cubic Hg3S2Cl2(100)/tetragonal CdZnTe2(001) [zincblende (100)] / r2SCAN+rVV10 with HSE06 band edges / VBO (film relative to the substrate) -2.19 eV / CBO (film relative to the substrate) -0.64 eV